First-principles data

CsKIn2O2 (Cm) was studied in r2SCAN, where its cell length a equals 13.99 Å, its unit cell dimension b equals 3.576 Å, its cell parameter along the c axis equals 6.466 Å, its ρ$_{calc}$ equals 4.626 g cm⁻³, its average nearest-neighbor distance ⟨d$_{NN}$⟩ equals 2.445 Å and its interaxial angle β in the conventional cell equals 105.7 degrees.
ReWCr$_{10}$ (P$\bar{1}$) (+1% biaxial strain in the (001) plane) was studied in r2SCAN, where its cell length a equals 4.833 Å, its unit cell dimension b equals 5.845 Å, its cell parameter along the c axis equals 6.277 Å, its ρ$_{calc}$ equals 10.07 g cm⁻³, its average nearest-neighbor distance ⟨d$_{NN}$⟩ equals 2.475 Å and its minimum distance from Re to its nearest neighbors equals 2.538 Å.
CrB3 (R-3m) was studied in r2SCAN, where its cell length a equals 2.916 Å, its cell parameter along the c axis equals 24.09 Å, its ρ$_{calc}$ equals 4.740 g cm⁻³ and its average nearest-neighbor distance ⟨d$_{NN}$⟩ equals 1.803 Å.
Within r2SCAN, MgTiN2 (R-3m) is found to have a cell length a of 3.010 Å, a cell parameter along the c axis of 14.94 Å, a ρ$_{calc}$ of 4.257 g cm⁻³ and an average nearest-neighbor distance ⟨d$_{NN}$⟩ of 2.110 Å.